Simulation summary

Calculations on WReS₄ [Pmmn, no. 59] with vdW-DF-cx (remark: doubtful: it includes the strain energy of another functional's geometry) yield an enthalpy of formation of -0.77 eV atom⁻¹.

With BEEF-vdW, we obtain for Hf₂ZrSnS₈ [C2/m, no. 12] (remark: doubtful: it includes the strain energy of another functional's geometry) an enthalpy of formation of -1.30 eV atom⁻¹.

Calculations on In3Sn [I4/mmm] with optB88-vdW (remark: doubtful: it includes the strain energy of another functional's geometry) yield an enthalpy of formation of 0.05 eV atom⁻¹.

With r2SCAN+D3(BJ)+SOC, we obtain for a freestanding sheet of HfZrSnS₆ [R3, no. 146] (1-layer) an enthalpy of formation of -1.32 eV atom⁻¹.

Calculations on HfZrN₂ [Pmmn, no. 59] with rMS-RPBEl (remark: doubtful: it includes the strain energy of another functional's geometry) yield an enthalpy of formation of -1.60 eV atom⁻¹.

Calculations on YZn₂Sn₂ [Cmcm, no. 63] with r²SCAN (remark: doubtful: it includes the strain energy of another functional's geometry) yield an enthalpy of formation of -0.38 eV atom⁻¹.

Calculations on Zr₅NbC₅ [C2/m, no. 12] with vdW-DF3-opt2 (remark: doubtful: it includes the strain energy of another functional's geometry) yield an enthalpy of formation of -0.86 eV atom⁻¹.

Calculations on Ti₃Re₈Al [P3m1, no. 156] with OFR2 (remark: doubtful: it includes the strain energy of another functional's geometry) yield an enthalpy of formation of -0.16 eV atom⁻¹.

With GGA-PBEsol, we obtain for Sr₄PdAu₃Zn₄ [Pm, no. 6] an enthalpy of formation of -0.55 eV atom⁻¹.

Calculations on GaAlAsSb [R3m, no. 160] with PET-MAD-S 1.6 (machine-learned potential) yield an enthalpy of formation of -0.35 eV atom⁻¹.

With GGA-PBEsol, we obtain for AgCdGaTeSe₂ [Cc, no. 9] an enthalpy of formation of -0.37 eV atom⁻¹.

With SevenNet-l3i5 (machine-learned potential), we obtain for V6Cr5Al [Immm] an enthalpy of formation of -0.13 eV atom⁻¹.

With HSE06+D3(BJ), we obtain for Pt₂SSe₂Te [Cm, no. 8] an enthalpy of formation of -0.46 eV atom⁻¹.

Calculations on Ni8Te [I4/mmm] with GGA-PBEsol (remark: doubtful: two programs disagree under PBEsol) yield an enthalpy of formation of 0.00 eV atom⁻¹.

With MACE-MPA-0 (machine-learned potential), we obtain for Pt₅Zn₃ [Cmmm, no. 65] an enthalpy of formation of -0.46 eV atom⁻¹.

With r²SCAN, we obtain for Hf₂IrAl₃ [P6₃/mmc, no. 194] an enthalpy of formation of -0.80 eV atom⁻¹.

Calculations on RuPtAl₄ [R-3m, no. 166] with AM05 (remark: doubtful: it includes the strain energy of another functional's geometry) yield an enthalpy of formation of -0.45 eV atom⁻¹.

Calculations on Ti₄CoIr₃Ge₄ [Pm, no. 6] with HSE yield an enthalpy of formation of -0.76 eV atom⁻¹.

Calculations on Zr₅Ti₃N₈ [P4/mmm, no. 123] with DFT-LDA (remark: doubtful: it includes the strain energy of another functional's geometry) yield an enthalpy of formation of -2.13 eV atom⁻¹.

Calculations on In₃Al₂PAs₄ [Imm2, no. 44] with r²SCAN yield an enthalpy of formation of -0.48 eV atom⁻¹.

Calculations on NaAlPo2 [I4/mcm] with GGA-PBEsol yield an enthalpy of formation of -0.44 eV atom⁻¹.

With GGA-PBEsol, we obtain for Y₃Sc₄N₇ [I4mm, no. 107] an enthalpy of formation of -1.90 eV atom⁻¹.

Calculations on Mg₂Zn₆SeSTe₆ [Cm, no. 8] with r²SCAN yield an enthalpy of formation of -0.79 eV atom⁻¹.

With GGA-PBEsol, we obtain for Cd₂ZnS₂Te [P3m1, no. 156] an enthalpy of formation of -0.56 eV atom⁻¹.

Calculations on Y₃AuZn₂Al₂Ga [Amm2, no. 38] with GGA-PBEsol yield an enthalpy of formation of -0.63 eV atom⁻¹.

Calculations on MnCo₄Ga₅ [P4/mmm, no. 123] with HSE (remark: doubtful: it includes the strain energy of another functional's geometry) yield an enthalpy of formation of -0.08 eV atom⁻¹.

With r²SCAN, we obtain for SnGe₃S₆SeTe [R3m, no. 160] an enthalpy of formation of -0.22 eV atom⁻¹.

With WC, we obtain for MgCd₂ZnS₄ [R3m, no. 160] (remark: doubtful: it includes the strain energy of another functional's geometry) an enthalpy of formation of -0.85 eV atom⁻¹.

With vdW-DF-C09, we obtain for LiSr₄Ta₂NbO₁₂ [I4/mmm, no. 139] (remark: doubtful: it includes the strain energy of another functional's geometry) an enthalpy of formation of -3.26 eV atom⁻¹.

With GGA-PBEsol, we obtain for Pd5Zn4Al [P4/mmm] an enthalpy of formation of -0.64 eV atom⁻¹.

With GGA-PBEsol, we obtain for Fe₄Al₃Si [P4/mmm, no. 123] an enthalpy of formation of -0.45 eV atom⁻¹.

With HSE, we obtain for Ag₆Al [R-3, no. 148] (remark: doubtful: it includes the strain energy of another functional's geometry) an enthalpy of formation of -0.03 eV atom⁻¹.